We ran DFT-r2SCAN on the gallium-vacancy pair (GaHf–VO) in HfZrO4 (space group Pc) (polar orthorhombic phase, Hf and Zr in alternate (001) planes, charge +1, on the O site with 2 Hf at 2.04 to 2.14 Å and 1 Zr at 2.17 Å, atom: Hf with 6 O at 2.05 to 2.17 Å, 2.3 Å from the defect) and found that its Bader charge of Hf (ground state) is 2.61 e and its change in the Bader charge of Hf (from the perfect crystal) is -0.06 e.

We ran LAK on r2SCAN geometries on an O atom (bonded to 4 In; 2.95 Å from the defect) (the higher in coupling of 2 such) at interstitial H (charge -1; as H on metal; nearest metals In at 1.8 Å, In at 1.9 Å, In at 2.8 Å, In at 2.9 Å and In at 3.5 Å) in amorphous In2O3 (a-In2O3) (remark: such values missed their lab check; a learned potential made the glass; usually not the lowest form at this charge) and found that its quadrupole coupling C_Q of ¹⁷O is -1.62 MHz.

We ran r2SCAN + spin-orbit coupling + Boltzmann transport with a constant mean free path on Pd7Se2 (space group P21/c) (r2SCAN structure, axes b < a < c) (remark: not checked against measurements) and found that its transverse orbital magnetoresistance Δρ/ρ (averaged over three axes, with field times mean free path at 100 T nm) is 3.3 %, its transverse orbital magnetoresistance Δρ/ρ (averaged over three axes, with field times mean free path at 1000 T nm) is 78 %, its longitudinal orbital magnetoresistance Δρ/ρ (averaged over three axes, with field times mean free path at 100 T nm) is 1.9 % and its longitudinal orbital magnetoresistance Δρ/ρ (averaged over three axes, with field times mean free path at 1000 T nm) is 37 %.

We ran PBEsol on HSE06 geometries on the phosphorus-hydrogen pair (P(Si)–H(i)) in zinc-blende SiGe (space group F-43m) (an ordered alloy, charge +1, spin 1/2, about C3v symmetry, nucleus: Ge with 4 Si at 2.39 to 2.40 Å, 3.62 Å from the atom with the most spin, mean of 3 alike) (remark: this charge is never the stable one; the isotropic part lacks core polarization) and found that its isotropic ⁷³Ge hyperfine coupling a is -8.65 MHz and its axial ⁷³Ge hyperfine coupling b (A∥ = a + 2b) is -1.03 MHz.